{"compound": "Al2O3 on the As-terminated (001) face of In0.5Ga0.5As", "system": "added F atom (bonded to 2 Al at 1.78 to 2.00 Å with an angle of 110°; 1.4 Å into the amorphous Al2O3 from the interface) at a regular As-As bond with added F (charge -1; 0.2 Å into the In0.5Ga0.5As from the interface) in a stack", "method": "hybrid DFT (HSE06)", "remark": "one small model of the interface; the alloy is an ordered stand-in; the passivant doesn't stay bonded at the defect", "ground-state IAO charge of F [e]": -0.51}
{"compound": "Si(001)–SiO2 interface", "system": "added F atom (bonded to 1 Si at 1.61 Å; 0.6 Å into the amorphous SiO2 from the interface) at a Si dangling bond (backed by three Si, a model of the Pb1 centre) with added F (charge 0; at the interface) in a stack", "method": "hybrid DFT (HSE06)", "remark": "one small model of the interface", "ground-state IAO charge of F [e]": -0.54}